First-principles data

Within Boltzmann equation in r²SCAN, MgHgSi2P4 in I-4, no. 82 is found to have an off-diagonal fraction κ_OD/κ_L at 300 K (BTE, r2SCAN) of 1.66 %, a lattice thermal conductivity anisotropy ratio κ_max/κ_min at 300 K (BTE, r2SCAN) of 1.07, a lowest directional κ_L at 300 K (r2SCAN, phonon BTE) of 6.90 W/m-K, a mean relative phonon linewidth at 300 K (BTE, r2SCAN) of 1.20 % and an average κ_L at 300 K (BTE, r2SCAN) of 7.24 W/m-K.
Within r2SCAN meta-GGA, Ag6In in R-3, no. 148 is found to have a volume per atom of 18.1 Å^3/atom.
Y3In5 in Cmcm, no. 63 was studied in r2SCAN meta-GGA, where its London magnetic penetration depth of the defect-free crystal (r2SCAN plus any SOC correction) equals 72 nm, its clean-limit coherence length (r2SCAN, with any SOC correction) equals 4275 nm, its λ_ep⟨(ħω)²⟩ equals 60.1 meV² and its Allen-Dynes logarithmic average frequency ω_ln (r2SCAN, any SOC correction included) equals 10.4 meV.
GdCuW2O8 in P-1, no. 2 was studied in Slack's formula on r²SCAN+U's elastic constants, where its lattice thermal conductivity at 300 K from the Slack model equals 1.71 W/m-K.
a Sc4OsPt3(211) slab in Im-3m, no. 229 was studied in r2SCAN meta-GGA, where its γ_surf equals 1.75 J/m2.
BeSnSb2 in I-42d, no. 122 was studied in r²SCAN+rVV10, where its net magnetization equals 0.00 μB/atom.
Within r2SCAN meta-GGA, Sb3Te2 in P-3m1, no. 164 is found to have a D_calc of 6.19 g/cm³, a decomposition energy (negative if stable) of 6 meV/atom, a crystal binding energy relative to isolated atoms of 2.51 eV/atom and an electronic density of states at the Fermi level N(E_F) of 0.03 per eV per atom.
Within HSE06 hybrid DFT, YWN2 in P-1, no. 2 is found to have a calculated E_gap of 0.37 eV.
A (20-25) slab of cobalt metatitanate (CoTiO3) in R-3, no. 148 was studied in r2SCAN meta-GGA, where its γ_surf equals 1.12 J/m2.
LiCuO in I4/mmm, no. 139 (temperature: 300, carriers: holes, doping: 19) was studied in r2SCAN meta-GGA, where its second-best-axis μ_p at 300 K computed with AMSET equals 13 cm² V⁻¹ s⁻¹, its fraction of hole scattering due to polar phonons in the pure crystal at 300 K equals 98 %, its inverse hole lifetime due to polar phonons in the impurity-free crystal at 300 K equals 36.0 per ps, its AMSET carrier mobility at a p-type doping level of 10¹⁹ cm⁻³ and T = 300 K equals 5 cm² V⁻¹ s⁻¹, its AMSET electrical conductivity at 300 K for a hole concentration of 10¹⁹ cm⁻³ equals 8 S/cm and its peak thermoelectric power factor (PF) for holes along the most favorable axis calculated with AMSET at 300 K equals 3.5 μW/(cm K²).
Within HSE06 hybrid DFT, Mg2ZnSe2S in Cmc21, no. 36 is found to have a calculated smallest direct band-gap energy E_g,dir of 3.50 eV, a D_calc of 3.50 g/cm³ and a decomposition energy (negative if stable) of 26 meV/atom.
Within Boltzmann equation in r²SCAN, NaPdF3 in P-1 (remark: without scattering by spins) is found to have a lattice thermal conductivity anisotropy ratio κ_max/κ_min at 300 K (BTE, r2SCAN) of 1.74, a lowest directional κ_L at 300 K (r2SCAN, phonon BTE) of 1.24 W/m-K and a mean phonon thermal conductivity at 300 K calculated with the r2SCAN functional of 1.6 W/m-K.
Ti3MnB4 in Pmmm, no. 47 was studied in r²SCAN+DMFT at 600 K with a fixed double counting, where its sensitivity of the electrical resistivity to a factor-of-ten decrease in the assumed scattering rate equals 86 %.
Within r2SCAN meta-GGA, a Sr2LaSbO6(001) slab in P21/c, no. 14 is found to have a γ_surf of 1.06 J/m2.
Within r²SCAN+rVV10, Er3ScS6 in P21/m, no. 11 is found to have a bulk elastic modulus of 87 GPa.
InTe in P63/mmc (temperature: 300, bands: hse06, carriers: electrons, doping: 19) was studied in r²SCAN's bands fitted to HSE06's (with spin-orbit coupling), where its HSE06+SOC band gap of the bands used equals 0.70 eV.